Computed values

Compound	Symmetry	Method	Volume [Å³/atom]
Hf2PtPb	P4/mmm	PBEsol	20
Sc2Rh4ZnGe	C2/m	HSE06	15
AgAu4	No. 12	r²SCAN	17
Ir2Si	Fm-3m	PBEsol	15